{"formula": "O8Sn3Ti", "sg": "P3m1", "xc": "MACE-MPA-0 (machine-learned potential)", "remark": "doubtful: the cell and its end members may not have kept one structure", "mixing enthalpy with respect to P63/mmc TiO2 and P63/mmc SnO2 [meV per atom]": -23.70}
{"formula": "W3GeSi5", "sg": "Cm", "case": "In substituting for Si (site 5 of 5), 1 in 15", "xc": "DFT-PBEsol", "D(E) averaged from about 0.4 eV below to about 0.4 eV above EF [states/eV per atom]": 0.192}
{"formula": "Pd", "sg": "Fm-3m", "case": "Ir substituting for Pd, 1 in 27", "xc": "DFT-PBEsol", "a-axis length [Å]": 3.870, "mean dopant-site bond length (CN = 12) [Å]": 2.724, "volume change per atom [%]": -0.177}
{"formula": "Bi4Br3ClS4", "sg": "Pm", "xc": "LAK", "remark": "doubtful: it includes the strain energy of another functional's geometry", "mixing enthalpy with respect to Pnma BiSBr and Pnma BiSCl [meV per atom]": 1.783}
{"formula": "rock-salt IK(001) surface", "case": "slab thickness = 10.5 Å", "xc": "DFT-PBE", "E_vac − E_CBM [eV]": 1.79, "experiment": "IK (Fm-3m): electron affinity 1.1 eV"}
{"formula": "α-Ga2O3", "sg": "R-3c", "case": "(0001) surface, 6.8 Å film", "xc": "PET-MAD-S 1.6 (machine-learned potential)", "surface energy [J/m2]": 1.14}
{"formula": "matlockite-type BaFCl", "sg": "P4/nmm", "xc": "DFT-PBE", "calculated electronic band gap [eV]": 5.44}
{"formula": "NbW2", "sg": "I4/mmm", "case": "V_Nb^0 center, (001)-oriented, in-plane biaxial strain of -1.6%, supercell size 27 atoms", "xc": "DFT-PBE", "avg. 1NN radial relaxation around the defect (+ outward, − inward) [Å]": -0.029, "displacement d_max of the most displaced host atom [Å]": 0.034}
{"formula": "theta-Al2O3(100) surface", "case": "slab thickness = 11.6 Å", "xc": "SevenNet-l3i5 (machine-learned potential)", "surface energy [J/m2]": 0.64, "experiment": "Al2O3 (phase not stated): mean surface energy 0.905 J/m² (polycrystal)"}
{"formula": "rock-salt PbSe", "sg": "Fm-3m", "case": "Sb_Pb center, 1 out of 16", "xc": "DFT-PBEsol", "a-axis length [Å]": 6.091, "mean dopant-site bond length (CN = 6) [Å]": 2.936, "volume change per atom [%]": -0.846}
{"formula": "monoclinic HfO2", "sg": "P21/c", "case": "(010) surface, 7.8 Å film", "xc": "SevenNet-0+D3(BJ) (machine-learned potential)", "surface energy [J/m2]": 2.77}
{"formula": "Mn2MoO7Sn", "sg": "Cm", "xc": "DFT (LDA)", "a-axis length [Å]": 6.686, "unit-cell edge length b [Å]": 8.551, "c-axis length [Å]": 5.298}